| crystal | case | theory | scissile Mo–Cl bond distance [Å] | Mayer bond index of the Mo-Cl bond that the reaction cleaves | r(Si–Cl) for the bond made in the reaction [Å] | bond order (Mayer) of the Si–Cl bond formed on going from reactants to products |
|---|---|---|---|---|---|---|
| post-reaction complex of the abstraction MoOCl₃ + SiH₃ → MoOCl₂ + SiH₃Cl in the gas phase | triplet spin state | ωB97X-D3(BJ) | 2.61 | 0.37 | 2.12 | 0.91 |